Relaxed structures from a DFT study of one V atom on free-standing monolayer 1T-PtS2 with one S vacancy in the upper face

They can include metastable forms and reference structures, such as a clean host or a free molecule. Learned potentials proposed many of the starting structures, and made any amorphous part.

A slab (Pt16S31V, net moment 1 μB), relaxed in r2SCAN+rVV10:
48
Lattice="14.0943 0 0 -7.0471 12.206 0 0 0 16" pbc="T T F"
V 7.062 9.923 6.209
S 7.031 7.726 6.889
S 8.82 5.035 7.244
S 7.043 2.012 7.289
S 0.005 2.07 7.278
S 3.581 2.08 7.272
S 10.5 2.081 7.254
S 5.263 5.035 7.252
S -1.769 5.104 7.28
S 1.764 5.104 7.29
S -0.002 8.149 7.282
S -3.528 8.159 7.25
S 3.52 8.154 7.257
S -1.777 11.2 7.296
S 1.775 11.196 7.294
S -5.364 11.202 7.361
S 5.373 11.179 7.365
Pt 8.792 7.115 8.442
Pt 8.833 1.015 8.547
Pt 1.706 1.065 8.498
Pt 12.39 1.061 8.479
Pt -0.004 4.101 8.529
Pt 3.516 4.073 8.545
Pt 7.044 4.053 8.51
Pt 10.569 4.072 8.532
Pt -1.772 7.14 8.522
Pt 1.764 7.139 8.53
Pt 5.293 7.112 8.451
Pt -3.547 10.165 8.536
Pt -0.001 10.184 8.535
Pt 3.545 10.162 8.535
Pt 5.258 1.016 8.554
Pt 7.05 10.317 8.817
S 7.046 6.11 9.703
S 3.452 0.013 9.783
S 7.047 0.003 9.791
S 10.643 0.016 9.77
S -1.743 3.032 9.757
S 1.731 3.044 9.776
S 5.284 3.058 9.787
S 8.807 3.057 9.779
S -0.007 6.137 9.78
S 3.554 6.144 9.763
S 10.533 6.141 9.751
S 5.314 9.13 9.787
S 8.782 9.128 9.781
S -1.787 9.18 9.763
S 1.783 9.182 9.766

A slab (Pt16S31V, net moment 1 μB), relaxed in r2SCAN+rVV10:
48
Lattice="14.0943 0 0 -7.0471 12.206 0 0 0 16" pbc="T T F"
V 0.083 0.049 6.003
S 3.662 2.122 7.344
S 10.441 2.105 7.337
S 5.377 11.231 7.278
S 0.031 1.96 7.423
S 7.046 2.05 7.426
S -1.77 5.087 7.414
S 1.777 5.089 7.417
S 5.289 5.098 7.436
S 8.799 5.096 7.429
S -3.525 8.126 7.418
S -0.01 8.127 7.43
S 7.036 8.086 7.41
S -5.32 11.239 7.413
S -1.745 11.2 7.41
S 3.494 8.135 7.466
S 1.743 11.166 7.454
Pt 12.341 0.979 8.588
Pt 0 4.077 8.647
Pt -3.501 10.166 8.649
Pt 7.036 10.189 8.593
Pt 1.764 0.999 8.673
Pt 5.292 1.026 8.668
Pt 8.808 1.018 8.664
Pt 3.524 4.066 8.68
Pt 7.047 4.077 8.684
Pt 10.57 4.054 8.665
Pt -1.771 7.11 8.678
Pt 1.744 7.107 8.694
Pt 5.282 7.139 8.691
Pt 8.796 7.137 8.68
Pt -0.016 10.162 8.687
Pt 3.493 10.162 8.7
S 3.508 0.002 9.901
S 10.621 0.014 9.869
S 1.754 3.02 9.902
S 8.813 3.05 9.919
S 12.338 2.98 9.87
S 5.288 3.052 9.927
S -0.023 6.056 9.909
S 3.52 6.106 9.937
S 7.048 6.116 9.936
S 10.559 6.097 9.924
S -1.801 9.154 9.91
S 5.314 9.219 9.897
S 8.772 9.211 9.898
S 0.001 12.201 9.929
S 1.642 9.087 9.997

A slab (Pt16S31V, net moment 3 μB), relaxed in r2SCAN+rVV10:
48
Lattice="14.0943 0 0 -7.0471 12.206 0 0 0 16" pbc="T T F"
S -5.245 11.21 6.45
S 5.238 11.212 6.444
S -0.001 2.049 6.463
S 3.581 2.082 6.496
S 7.045 2.074 6.547
S 10.508 2.083 6.495
S -1.77 5.113 6.526
S 1.766 5.113 6.526
S -0.002 8.146 6.528
S 7.045 8.129 6.545
S -1.792 11.227 6.507
S 1.788 11.228 6.507
S 5.303 5.135 6.57
S 8.788 5.135 6.57
S -3.524 8.149 6.572
S 3.52 8.148 6.571
V 7.042 10.246 7.372
Pt 1.705 1.026 7.673
Pt 12.386 1.026 7.672
Pt -0.002 4.076 7.74
Pt -0.002 10.202 7.746
Pt 5.262 1.041 7.786
Pt 8.828 1.042 7.785
Pt 3.512 4.072 7.779
Pt 7.045 4.097 7.82
Pt 10.578 4.072 7.779
Pt -1.754 7.133 7.796
Pt 1.751 7.133 7.796
Pt -3.509 10.189 7.805
Pt 3.506 10.189 7.803
Pt 5.252 7.156 7.863
Pt 8.839 7.156 7.863
S 3.452 0.04 9.002
S 7.045 0.016 9.014
S 10.639 0.04 9.001
S -1.73 3.005 8.967
S 1.726 3.006 8.968
S 5.271 3.065 9.044
S 8.82 3.065 9.044
S -3.502 6.086 9.047
S -0.002 6.099 9.034
S 3.498 6.086 9.047
S -1.744 9.201 9.012
S 1.741 9.201 9.011
S 7.045 6.137 9.09
S -4.884 9.035 9.369
S 4.881 9.036 9.367
Pt 7.046 9.645 9.556

A slab (Pt16S31V, net moment 3 μB), relaxed in r2SCAN+rVV10:
48
Lattice="14.0943 0 0 -7.0471 12.206 0 0 0 16" pbc="T T F"
S 7.051 7.969 6.604
S 0.004 1.969 6.84
S -3.511 8.114 6.849
S 3.519 8.114 6.849
S -5.26 11.136 6.784
S 5.267 11.135 6.785
S 3.554 2.04 6.851
S 7.051 2.017 6.867
S 10.548 2.04 6.852
S -1.759 5.047 6.872
S 1.766 5.047 6.872
S 5.277 5.071 6.871
S 8.825 5.071 6.871
S 0.004 8.097 6.873
S -1.76 11.161 6.858
S 1.767 11.162 6.858
V 7.051 9.863 7.934
Pt 1.761 0.942 8.039
Pt 12.341 0.942 8.04
Pt 5.281 0.99 8.111
Pt 8.82 0.99 8.111
Pt 0.004 4.01 8.099
Pt 3.524 4.044 8.131
Pt 10.578 4.044 8.132
Pt 7.051 4.052 8.108
Pt -1.761 7.089 8.113
Pt 1.768 7.089 8.113
Pt 5.307 7.134 8.081
Pt 8.795 7.134 8.082
Pt -3.526 10.142 8.094
Pt 0.004 10.144 8.106
Pt 3.533 10.142 8.095
S 1.753 2.963 9.334
S 12.349 2.963 9.334
S 3.568 6.114 9.346
S 7.051 6.108 9.34
S 10.534 6.114 9.346
Pt 7.052 11.794 9.342
S -3.552 12.168 9.329
S 3.56 12.168 9.33
S 5.297 3.027 9.364
S 8.805 3.027 9.364
S 0.004 6.057 9.359
S -1.761 9.129 9.358
S 1.768 9.129 9.358
S -5.284 9.187 9.396
S 5.291 9.187 9.396
S 0.004 12.177 9.351

A slab (Pt16S31V, net moment 5 μB), relaxed in r2SCAN+rVV10:
48
Lattice="14.0943 0 0 -7.0471 12.206 0 0 0 16" pbc="T T F"
Pt 2.148 0.862 6.471
S -5.419 10.853 6.636
S 3.826 2.344 6.661
S 0.049 1.966 6.92
S -1.814 11.22 6.911
S 5.231 11.163 6.925
S 7.054 2.045 7.002
S 10.557 2.039 6.99
S -1.749 5.048 6.992
S 1.765 5.095 6.986
S 5.296 5.139 7.027
S 8.828 5.084 7.023
S -3.551 8.112 6.963
S -0.024 8.135 6.969
S 3.505 8.129 7.013
S 7.018 8.089 7.008
S 1.727 11.199 6.968
Pt -3.598 10.192 8.129
Pt 6.96 10.227 8.148
Pt 12.419 0.904 8.182
Pt 8.807 1.018 8.236
Pt 5.239 1.063 8.164
Pt 0.039 4.026 8.215
Pt 3.533 4.1 8.226
Pt -1.783 7.11 8.215
Pt 1.731 7.125 8.243
Pt -0.055 10.188 8.192
Pt 3.482 10.178 8.217
Pt 10.605 4.029 8.265
Pt 7.057 4.081 8.255
Pt 5.269 7.146 8.294
Pt 8.788 7.139 8.256
V 1.301 0.846 8.761
S 3.442 0.005 9.418
S 6.978 0.01 9.446
S 10.614 0.002 9.446
S -1.84 9.192 9.419
S 8.748 9.237 9.432
S -1.691 2.949 9.463
S 1.77 3.045 9.512
S 8.816 3.04 9.501
S 5.273 3.055 9.465
S -0.027 6.075 9.463
S 3.481 6.115 9.529
S 7.042 6.113 9.524
S 10.57 6.097 9.484
S 1.7 9.176 9.469
S 5.271 9.248 9.489

A slab (Pt16S31V, net moment 3 μB), relaxed in r2SCAN+rVV10:
48
Lattice="14.0943 0 0 -7.0471 12.206 0 0 0 16" pbc="T T F"
S -0.467 2.309 6.307
S -5.962 11.513 6.314
S 3.742 2.098 6.749
S 5.116 11.172 6.726
S 10.337 2.158 6.77
S 1.762 5.062 6.834
S -1.861 5.175 6.827
S 7.084 2.073 6.925
S 5.254 5.089 6.937
S 8.752 5.19 6.924
S 3.492 8.123 6.915
S 7.025 8.152 6.911
S 0.005 8.137 6.98
S 1.717 11.187 6.955
S -3.517 8.264 7.056
S -1.679 11.109 7.063
Pt 2.802 0.143 7.546
V 0.721 1.214 7.769
Pt 12.242 1.023 7.858
Pt 6.928 10.28 7.919
Pt -0.089 4.043 7.966
Pt 3.492 4.004 8.128
Pt 10.513 4.112 8.109
Pt 3.499 10.162 8.138
Pt 5.417 1.022 8.198
Pt 8.807 1.037 8.18
Pt 7.032 4.115 8.174
Pt -1.761 7.108 8.202
Pt 1.763 7.064 8.16
Pt 5.271 7.137 8.157
Pt 8.769 7.221 8.202
Pt 0.059 10.12 8.305
Pt -3.386 10.15 8.472
S 1.617 2.895 9.202
S 12.289 2.997 9.225
S 10.684 0.034 9.301
S 5.285 3.058 9.407
S 8.803 3.092 9.409
S 0.012 5.962 9.356
S 3.51 6.048 9.399
S 10.535 6.126 9.421
S 7.019 6.15 9.427
S 5.311 9.219 9.359
S 8.676 9.35 9.357
S 1.843 9.069 9.478
S 0.079 12.198 9.514
S -1.595 8.99 9.622
S -3.239 12.183 9.693

A slab (Pt16S31V, net moment 3 μB), relaxed in r2SCAN+rVV10:
48
Lattice="14.0943 0 0 -7.0471 12.206 0 0 0 16" pbc="T T F"
S 3.638 2.103 6.694
S 10.396 2.103 6.693
S 7.017 7.955 6.693
S -0.03 2.01 6.784
S 7.017 2.014 6.798
S -1.796 5.071 6.792
S 1.736 5.071 6.793
S 5.251 5.073 6.798
S 8.783 5.073 6.798
S -3.556 8.119 6.792
S -0.03 8.122 6.784
S 3.495 8.119 6.793
S -5.323 11.178 6.784
S -1.79 11.177 6.793
S 1.729 11.177 6.793
S 5.263 11.178 6.784
Pt 1.755 1.015 7.998
Pt 5.263 1.007 8.043
Pt 8.771 1.007 8.042
Pt 12.279 1.016 7.998
Pt -0.03 4.056 8.031
Pt 3.501 4.058 8.043
Pt 7.017 4.053 8.034
Pt 10.533 4.058 8.042
Pt -1.792 7.105 8.038
Pt 1.731 7.105 8.039
Pt 5.256 7.096 8.042
Pt 8.778 7.096 8.042
Pt 7.017 10.13 7.998
Pt -3.552 10.156 8.031
Pt -0.03 10.156 8.039
Pt 3.492 10.156 8.031
V 7.017 12.191 9.173
S 1.727 3.022 9.277
S 5.259 3.039 9.289
S 8.775 3.039 9.288
S 12.307 3.022 9.277
S -0.03 6.083 9.282
S 3.483 6.094 9.307
S 7.017 6.084 9.288
S 10.551 6.094 9.306
S -1.796 9.142 9.282
S 1.736 9.142 9.282
S 5.266 9.151 9.277
S 8.769 9.15 9.277
S -3.569 12.194 9.277
S -0.03 12.179 9.307
S 3.509 12.195 9.277

A slab (Pt16S31V, net moment 3 μB), relaxed in r2SCAN+rVV10:
48
Lattice="14.0943 0 0 -7.0471 12.206 0 0 0 16" pbc="T T F"
S -5.29 10.864 6.444
S 10.315 2.168 6.593
S -0.145 2.216 6.659
S -1.792 5.128 6.744
S 7.007 8.039 6.725
S -3.507 8.104 6.725
S 5.347 11.23 6.748
S 6.997 2.03 6.832
S 8.744 5.07 6.752
S 0.035 8.147 6.795
S 3.541 8.14 6.809
S -1.683 11.205 6.821
S 1.785 11.196 6.792
S 3.589 2.016 6.911
S 5.201 5.035 6.863
S 1.761 5.09 6.867
Pt 2.171 0.306 7.934
Pt 12.261 1.087 7.878
Pt 7.121 10.132 7.877
Pt 8.804 1.034 8.023
Pt 10.519 4.091 7.975
Pt -1.758 7.135 8.018
Pt 8.793 7.107 7.984
Pt -3.457 10.115 7.984
Pt 3.578 10.203 8.011
Pt 7.011 4.066 8.063
Pt -0.076 4.168 8.056
Pt 1.785 7.142 8.074
Pt 5.286 7.13 8.063
Pt 0.055 10.17 8.066
Pt 5.346 0.995 8.16
Pt 3.473 4.039 8.179
V 0.499 1.529 8.671
S 10.643 0.053 9.2
S -5.258 9.144 9.203
S 5.373 9.233 9.247
S 8.804 3.068 9.262
S 12.261 3.059 9.255
S -3.535 6.121 9.254
S 3.53 6.135 9.349
S 7.058 6.116 9.288
S -0.022 6.177 9.322
S -1.736 9.144 9.289
S 1.83 9.18 9.3
S 5.291 3.046 9.389
S 0.086 12.173 9.359
S -3.301 12.057 9.518
S 1.642 3.308 9.556
